First-principles data

- 4H-SiC in P6<sub>3</sub>mc, (Ge<sub>Si</sub>–F<sub>C</sub>) defect complex, 4H polytype, charge 0, spin 1/2, on the hexagonal site of Si and the quasi-cubic site of C, about C1 symmetry, nucleus: F with 1 Si at 1.65 Å, part of the defect, 2.27 Å from the atom with the most spin: PBEsol on HSE06 geometries (remark: in a test radical the isotropic part was over 25% off the all-electron value) isotropic ¹⁹F hyperfine coupling a 126 MHz, axial ¹⁹F hyperfine coupling b (A∥ = a + 2b) 14.2 MHz